Y3AuZn2 (space group P-3m1, trigonal); r2SCAN; calculated band gap 0.00 eV
RbLiRhF6 (space group P312); HSE06 (remark: doubtful: the run may have ended in a false, metastable or unconverged electronic or spin state); calculated band gap 0.74 eV
Y3ScC2Se2(11-20) (space group P3m1, trigonal), 9.1 Å slab; HSE06; calculated band gap 0.90 eV
Ba4GaO(110) (space group Pmn2_1, orthorhombic), 12.4 Å slab; HSE06; calculated band gap 0.00 eV